According to r2SCAN, orthorhombic intermetallic ScPtZn [Cmcm, #63] has a DOS within ~0.4 eV of E_F of 0.458 states/eV per atom.